Calculations on a Ti dopant on a Zr site (Ti_Zr) (14-fold site) in Zr5Al2Sn in Fmmm, no. 69 (1 of 20 replaced) with r2SCAN+SOC yield a near-Fermi-level density of states (DOS, window half-width ≈ 0.4 eV) of 1.114 states/eV per atom.
With r2SCAN, we obtain for a neutral Co-on-Rh antisite in Rh4Co in I4/m (30-atom cell) a near-Fermi-level density of states (DOS, window half-width ≈ 0.4 eV) of 1.202 states/eV per atom, a spin polarisation near the Fermi level of -6.83 %, a net spin magnetization integrated over the cell of 24.17 μ_B and a maximum atom-resolved spin moment of 2.266 μ_B.
With TM, we obtain for TiTaNbMo6 in P312, no. 149 a near-Fermi-level density of states (DOS, window half-width ≈ 0.4 eV) of 0.714 states/eV per atom and an energy of mixing ΔE_mix (reference states: TiTa2Mo6 and TiNb2Mo6, both in space group P-31m) of 0.404 meV/atom.
Calculations on Ni6Cu5Al in Immm, no. 71 with vdW-DF2 yield a near-Fermi-level density of states (DOS, window half-width ≈ 0.4 eV) of 1.025 states/eV per atom.
Calculations on a neutral Y vacancy (V_Y) in Y2TaPd9 in P4/mmm, no. 123 (supercell size: 24 atoms) with OFR2 yield a near-Fermi-level density of states (DOS, window half-width ≈ 0.4 eV) of 0.552 states/eV per atom.
Calculations on neutral B at an interstitial site (B_i) in MoSi in P4/nmm, no. 129 (supercell size: 32 atoms) with r2SCAN+SOC yield a near-Fermi-level density of states (DOS, window half-width ≈ 0.4 eV) of 0.351 states/eV per atom.
With GFN1-xTB (tight binding), we obtain for an Ag dopant on a Nb site (Ag_Nb) in Nb3S4 in P6_3/m, no. 176 (1 of 12 replaced) a near-Fermi-level density of states (DOS, window half-width ≈ 0.4 eV) of 0.897 states/eV per atom.
Calculations on Ti2CGe MAX phase with LAK yield a near-Fermi-level density of states (DOS, window half-width ≈ 0.4 eV) of 0.392 states/eV per atom.
With SCAN+rVV10, we obtain for the (11-20) facet of Sc2TeSe in P6_3/mmc, no. 194 (9.7 Å thin film) a near-Fermi-level density of states (DOS, window half-width ≈ 0.4 eV) of 0.659 states/eV per atom.
With r2SCAN+rVV10, we obtain for a neutral Pd vacancy (V_Pd) (site 1 of 5) in MgMnPd14 in P4/mmm, no. 123 (supercell size: 32 atoms) a near-Fermi-level density of states (DOS, window half-width ≈ 0.4 eV) of 0.981 states/eV per atom, a spin polarisation near the Fermi level of -14.74 % and a maximum atom-resolved spin moment of 4.283 μ_B.
With r2SCAN, we obtain for a Mg dopant on an In site (Mg_In) (site 2 of 4) in In4GaAlSb6 in Pmm2, no. 25 (1 of 8 replaced) (remark: doubtful) a near-Fermi-level density of states (DOS, window half-width ≈ 0.4 eV) of 0.381 states/eV per atom.
Calculations on a Zr dopant on a Ti site (Zr_Ti) in TiTaGe in P31m, no. 157 (1 of 9 replaced) with HSE06 yield a near-Fermi-level density of states (DOS, window half-width ≈ 0.4 eV) of 0.523 states/eV per atom.
With r2SCAN+D3(BJ)+SOC, we obtain for neutral antisite Sc on the Sb sublattice (Sc_Sb) in Sc10Sb3As3 in P-62m, no. 189 (supercell size: 32 atoms) a near-Fermi-level density of states (DOS, window half-width ≈ 0.4 eV) of 0.855 states/eV per atom.
Calculations on Hf substituting for Ti in Ti6Al2N in Fm-3m (1 in 24) with HSE06 (remark: doubtful: the cells may differ in a second way, such as a distortion that only some of them made, so their differences needn't come from the stated change) yield a near-Fermi-level density of states (DOS, window half-width ≈ 0.4 eV) of 0.638 states/eV per atom.
With rVV10, we obtain for a P dopant on a Se site (P_Se) (next to 3 Mo) in NbMoS3Se in Cm, no. 8 (1 of 6 replaced) a near-Fermi-level density of states (DOS, window half-width ≈ 0.4 eV) of 0.474 states/eV per atom, a spin polarisation near the Fermi level of 1.19 % and a maximum atom-resolved spin moment of 0.145 μ_B.
Calculations on Y4Bi3PS4 in I-42m, no. 121 with LDA (remark: doubtful) yield a near-Fermi-level density of states (DOS, window half-width ≈ 0.4 eV) of 0.102 states/eV per atom.